formula, symmetry, system, theory, net spin magnetization integrated over the cell [μ_B], highest spin magnetic moment among all atomic sites [μ_B]
ordered Ge₀.₂₅Si₀.₇₅O₂, "C2/m, no. 12", "neutral Si monovacancy (V_{Si}) (site 2 of 2), 36-atom cell", LAK, 3.926, 0.409